Calculated properties

gaseous Sc(NH2), name: amidoscandium | B2GP-PLYP-D3(BJ)//ωB97X-D3(BJ) (remark: not checked against measurements; spin-contaminated) | ionization energy (adiabatic): 6.19 eV | vertical first electron affinity: 0.26 eV | EA_ad: 0.41 eV
wz-ZnO with a cation-site Cd concentration of 25%, σ = 0, single SQS configuration, Zn36Cd12O48 | HSE06 on r2SCAN+rVV10 geometries (remark: this method missed its lab check) | calculated VBM–CBM gap (counting any defect levels): 2.00 eV
SnFI2 + I⁻ channel of DEA to gaseous SnFI3 | PBE0-D3(BJ)//ωB97X-D3(BJ) (remark: not checked against measurements) | thermodynamic energy threshold E_thr at 0 K: -0.66 eV
bond scission of adsorbed CHCCHC that gives CCHCC* and H* on ruthenium (10-15) | RPBE//rev-vdW-DF2 | energy barrier for the surface reaction from the adsorbed initial state: 0.80 eV
gaseous CpH, 10 Pa in N2 diluent (100 Pa) | unimolecular rate theory on ωB97M(2)//PBE0-D3(BJ) (remark: the same calculation in ωB97M-V missed its lab check on main-group rates; faster routes may be missing) | upper bound on the total one-step unimolecular decomposition rate constant, as log10(k/s⁻¹), at 100 °C: -31.2 | upper bound on the total one-step unimolecular decomposition rate constant, as log10(k/s⁻¹), at 200 °C: -21.0 | upper bound on the total one-step unimolecular decomposition rate constant, as log10(k/s⁻¹), at 300 °C: -14.3 | upper bound on the total one-step unimolecular decomposition rate constant, as log10(k/s⁻¹), at 400 °C: -9.6 | lower bound on decomposition temperature T_dec, defined by a total one-step unimolecular rate of 0.01 s⁻¹: 665 °C
Cl/Si(100)-(2×1) (1 Cl per dimer atom) vs a-HfO2 (OH density 6.7 nm⁻²), initial uptake of MoO2Cl2 after the inhibitor butanethiol (100 Pa; a layer with a one-molecule gap in each cell wherever it stays), P_prec = 10 Pa | transition-state theory on HSE06-D3(BJ)//r2SCAN+rVV10 (no better than guessing on published processes) (remark: r2SCAN+rVV10 missed its lab check on sticking probabilities; first steps on ideal surfaces, not a film's selectivity; one patch of a glass that a learned potential made; the limits are for a further step that takes 1 s or no time; this approach missed its lab check on selectivity) | lower-bound log10 uptake selectivity (rate on Cl-terminated Si over rate on HfO2) at 250 °C: -13.7 | lower-bound log10 uptake selectivity (rate on Cl-terminated Si over rate on HfO2) at 400 °C: -14.6 | upper limit at 250 °C of log10(uptake rate on Cl-terminated Si / uptake rate on HfO2): -7.4 | upper limit at 400 °C of log10(uptake rate on Cl-terminated Si / uptake rate on HfO2): -6.8
melt-quenched amorphous InGaZnO4 (quench rate 3 K/ps), In atom (bonded to 6 O; to 5 O without the defect; 2.60 Å from the defect) at an O vacancy holding two H (charge +2; as one H on metal and a hydroxyl; the missing O was bonded to 2 In and 1 Ga; nearest metals Ga at 1.9 Å, In at 2.0 Å, In at 2.3 Å, Ga at 3.3 Å and Zn at 3.6 Å) | HSE06 on r2SCAN geometries (remark: such values missed their lab check, which had only other elements; a learned potential made the glass) | ¹¹⁵In NQCC (C_Q): 122 MHz
gas-phase abstraction Ni(acac)2 + H → Ni(CH3C(O)CHC(CH2)O)(acac) + H2, acac: acetylacetonate | r2SCAN-D4//ωB97X-D3(BJ) (remark: the same calculation in ωB97M-V missed its lab check on activation energies; a ground state's spin is unsure) | ΔH_act at 298 K (quartet PES, separated reactants as zero): -3.9 kJ mol⁻¹
a-HfO2/a-InGa3Zn2O8 stack, mean line of the regular O atoms inside the amorphous HfO2 in a stack | PBEsol ΔSCF on HSE06 geometries (remark: one small model of the interface; includes this model's interface dipole) | O 1s core-electron binding energy shift (ΔCEBE), with the a-InGa3Zn2O8 interior average set to zero: -0.74 eV
gas-phase dissociation Ga(O)Me⁺ → GaMe + O⁺ | ωB97M-V//ωB97X-D3(BJ) (remark: not checked against measurements) | 0 K dissociation energy: 8.87 eV
Y,F-codoped t-ZrO2 (P42/nmc) with 6.25% Y on the cation sublattice and 3.12% F on the anion sublattice, σ = 0, single SQS configuration, Zr30Y2O62F2 | HSE06 (remark: not checked against measurements) | calculated VBM–CBM gap (counting any defect levels): 5.76 eV
As substituting for one Mo atom 4.0 Å beneath the stepped Mo(321) surface | r2SCAN+rVV10 on rescaled rev-vdW-DF2 geometries (remark: the same calculation in rev-vdW-DF2 missed its lab check on pure metals) | substitution energy of As for Mo (As referenced to gas-phase AsH3 minus 3/2 H2, Mo to solid Mo): -0.15 eV